[HSE06] MgCdZn3Se5 [R3m], on the lattice of MgCdZn3S5: computed smallest direct gap = 2.488 eV